Simulation summary

| crystal | symmetry | case | functional | remark | result |
|---|---|---|---|---|---|
| ErTeI | Pmmn, No. 59 | - | full matrix elements in PBEsol, on HSE06's bands | - | mobility of electrons from a full-matrix-element calculation 22 cm²/(V s) |
| zinc-blende GeC | F-43m | carriers: both | full matrix elements in PBEsol, on HSE06's bands | - | mobility of electrons from a full-matrix-element calculation 980 cm²/(V s); μh from full matrix elements 370 cm²/(V s) |
| SiBCP | P3m1, No. 156 | carriers: electrons | full matrix elements in PBEsol, on HSE06's bands | - | mobility of electrons from a full-matrix-element calculation 1400 cm²/(V s) |
| BiMgSbO6 | P4_2nm, No. 102 | carriers: electrons | full matrix elements in PBEsol, on HSE06's bands | - | mobility of electrons from a full-matrix-element calculation 310 cm²/(V s) |
| 2H-MoS2 | P63/mmc | carriers: electrons | full matrix elements in PBEsol, on HSE06's bands | - | mobility of electrons from a full-matrix-element calculation 200 cm²/(V s) |
| MgB4 | Pnma | - | full matrix elements in PBEsol, on HSE06's bands | - | mobility of electrons from a full-matrix-element calculation 94 cm²/(V s) |
| TlAlO2 | R32, No. 155 | carriers: electrons | full matrix elements in PBEsol, on HSE06's bands | - | mobility of electrons from a full-matrix-element calculation 25 cm²/(V s) |
| TbBiO3 | R3c | - | full matrix elements in PBEsol, on HSE06's bands | - | mobility of electrons from a full-matrix-element calculation 23 cm²/(V s) |
| AgCuAl2S4 | I-42m, No. 121 | - | full matrix elements in PBEsol, on HSE06's bands | - | mobility of electrons from a full-matrix-element calculation 480 cm²/(V s) |
| BaSrB4C4 | I422, No. 97 | carriers: electrons | full matrix elements in PBEsol, on HSE06's bands | - | mobility of electrons from a full-matrix-element calculation 100 cm²/(V s) |
| In3GaO6 | R3, No. 146 | carriers: electrons | full matrix elements in PBEsol, on HSE06's bands | - | mobility of electrons from a full-matrix-element calculation 450 cm²/(V s) |
| GeBr2Cl2 | F-43m | carriers: electrons | full matrix elements in PBEsol, on HSE06's bands | - | mobility of electrons from a full-matrix-element calculation 73 cm²/(V s) |
| CsNdO2 | P6_3/mmc, No. 194 | carriers: electrons | full matrix elements in PBEsol, on HSE06's bands | - | mobility of electrons from a full-matrix-element calculation 43 cm²/(V s) |
| 3R-WSe2 | R3m | carriers: electrons | full matrix elements in PBEsol, on HSE06's bands | not converged | mobility of electrons from a full-matrix-element calculation 900 cm²/(V s) |
| 2H-GaS | - | - | full matrix elements in PBEsol, on HSE06's bands | - | mobility of electrons from a full-matrix-element calculation 39 cm²/(V s) |
| CaGa2O4 | Fd-3m, No. 227 | carriers: electrons | full matrix elements in PBEsol, on HSE06's bands | - | mobility of electrons from a full-matrix-element calculation 240 cm²/(V s) |
| Th3P4 | I-43d | carriers: electrons | full matrix elements in PBEsol, on HSE06's bands | - | mobility of electrons from a full-matrix-element calculation 560 cm²/(V s) |
| BeAl2C2 | P-4m2, No. 115 | carriers: electrons | full matrix elements in PBEsol, on HSE06's bands | - | mobility of electrons from a full-matrix-element calculation 600 cm²/(V s) |
| NbFeSb half-Heusler | - | carriers: electrons | full matrix elements in PBEsol, on HSE06's bands | - | mobility of electrons from a full-matrix-element calculation 610 cm²/(V s) |
| Be3N2 | P63/mmc | carriers: electrons | full matrix elements in PBEsol, on HSE06's bands | - | mobility of electrons from a full-matrix-element calculation 400 cm²/(V s) |
| GaAlSb2 | I-42d | carriers: electrons | full matrix elements in PBEsol, on HSE06's bands | - | mobility of electrons from a full-matrix-element calculation 1400 cm²/(V s) |